DFT results

crystal	symmetry	method	remark	S (undoped, τ ∝ 1/DOS, 300 K) [uV/K]	S (undoped, τ ∝ 1/DOS, 600 K) [uV/K]	S (undoped, τ ∝ 1/DOS, 900 K) [uV/K]
LuRh3C	Pm-3m	r²SCAN + spin-orbit coupling	The undoped crystal's own electrons and holes change the coefficient by 10 μV/K or more up to 10²⁰ per cm³ at 300 K, up to 10²¹ at 600 K and up to 10²¹ at 900 K, and the second set's often at heavier doping and lower temperature too. Those values, of which some even have their sign reversed, hang on the overlap, and on giving electrons and holes the same relaxation time. r2SCAN can close a real gap. HSE06 gives these bands no gap	42	38	22